Crystal	Symmetry	System	Functional	Result
Ga5AlAs6	Cm	+1.5% biaxial strain in the (001) plane, other dimensions held	GGA-PBE	E_strain 5.089 meV per atom; mean biaxial stress (tension positive) 2.213 GPa
2H-tin(IV) sulfide	P-3m1, no. 164	(0001) biaxial strain, ε = -1.6%	PBE+D3(BJ)	E_strain 5.636 meV per atom; mean biaxial stress (tension positive) -2.519 GPa
ZnO (zinc(II) oxide)	-	(0001) biaxial strain, ε = +1.5%	BLYP	E_strain 3.340 meV per atom; mean biaxial stress (tension positive) 3.116 GPa
BiSbTe3	R3m, no. 160	-2.25% biaxial strain parallel to (0001), zero out-of-plane strain	PBE+D3(BJ)	E_strain 10.59 meV per atom; mean biaxial stress (tension positive) -2.435 GPa
Ba3SrNb2O9	P63/mmc, no. 194	(0001) biaxial strain, ε = -2.25%	PET-OMat-S+D3(BJ) (machine-learned potential)	E_strain 9.503 meV per atom; mean biaxial stress (tension positive) -4.134 GPa
alpha-cristobalite silicon dioxide	P41212, no. 92	ε = +2.4% along [100], all other strain components zero	non-SCC DFTB (tight binding)	E_strain 1.761 meV per atom; tension-positive uniaxial stress 1.753 GPa
CoFe	Cmmm	+0.5% uniaxial strain along [001]	MEAM (force field)	E_strain 0.200 meV per atom; tension-positive uniaxial stress 1.125 GPa
ordered Na0.5Li0.5NbO3	R3, no. 146	(11-20) biaxial strain, ε = +0.75%	MACE-MPA-0 (machine-learned potential)	E_strain 0.741 meV per atom; mean biaxial stress (tension positive) 1.305 GPa
SrPbSnTiO6	I-4, no. 82	(100) biaxial strain, ε = +0.75%	PET-OMat-S (machine-learned potential)	E_strain 1.248 meV per atom; mean biaxial stress (tension positive) 2.016 GPa
W3AlC2	P63/mmc	+2.25% biaxial strain in the (0001) plane	MACE-MPA-0 (machine-learned potential)	E_strain 13.66 meV per atom; mean biaxial stress (tension positive) 7.696 GPa
MgRuSn4	I4/mcm, no. 140	+2.4% biaxial strain parallel to (001), zero out-of-plane strain	PET-OMat-S (machine-learned potential)	E_strain 13.44 meV per atom; mean biaxial stress (tension positive) 3.797 GPa
SnPbS2	P4/mmm, no. 123	sheared by +4.5% between the [110] and [001] axes	GGA-PBEsol	E_strain 2.986 meV per atom; shear stress τ 0.860 GPa
SnSi2O6	C222, no. 21	(001) biaxial strain, ε = +1.5%	GGA-PBEsol	E_strain 1.915 meV per atom; mean biaxial stress (tension positive) 1.310 GPa
ordered MoS0.25SeTe0.75	P3m1, no. 156	(0001) biaxial strain, ε = +2%	PET-OMat-S+D3(BJ) (machine-learned potential)	E_strain 9.976 meV per atom; mean biaxial stress (tension positive) 3.703 GPa
RhAl3	Pm-3m, no. 221	ε = +2% along [111], all other strain components zero	PET-OMat-S (machine-learned potential)	E_strain 3.462 meV per atom; tension-positive uniaxial stress 3.646 GPa
Mg2SiO4 (dimagnesium silicate)	P-3m1, no. 164	(10-10) biaxial strain, ε = +1.5%	PET-OMat-S+D3(BJ) (machine-learned potential)	E_strain 3.885 meV per atom; mean biaxial stress (tension positive) 3.908 GPa
thortveitite-type indium digermanate	C2/m, no. 12	-0.5% uniaxial deformation along [001]	PET-OMat-S (machine-learned potential)	E_strain 0.140 meV per atom; tension-positive uniaxial stress -0.646 GPa
In3PAs2	P3m1, no. 156	(0001) biaxial strain, ε = -1.5%	RPBE	E_strain 4.174 meV per atom; mean biaxial stress (tension positive) -1.664 GPa
ordered Cd0.5Zn0.5S	P3m1, no. 156	-0.75% uniaxial deformation along [1-100]	PET-MAD-S 1.6 (machine-learned potential)	E_strain 0.268 meV per atom; tension-positive uniaxial stress -0.476 GPa
theta-tantalum mononitride	P-6m2, no. 187	+2.4% uniaxial deformation along [0001]	PET-OMat-S (machine-learned potential)	E_strain 12.38 meV per atom; tension-positive uniaxial stress 14.44 GPa
Li4CaN2	I41/amd, no. 141	(001) biaxial strain, ε = -1.2%	SevenNet-l3i5 (machine-learned potential)	E_strain 1.595 meV per atom; mean biaxial stress (tension positive) -1.678 GPa
ZrSi (zirconium monosilicide)	P63/mmc, no. 194	(0001) biaxial strain, ε = +1.6%	DFT-LDA	E_strain 4.385 meV per atom; mean biaxial stress (tension positive) 2.360 GPa
CoCu	C2/m, no. 12	sheared by +1.12% between the [001] and [010] axes	EAM (force field)	E_strain 0.251 meV per atom; shear stress τ 0.627 GPa
ordered Ge0.125Si0.875	Pm, no. 6	sheared by +1.5% between the [010] and [100] axes	Tersoff (force field)	E_strain 0.670 meV per atom; shear stress τ 0.700 GPa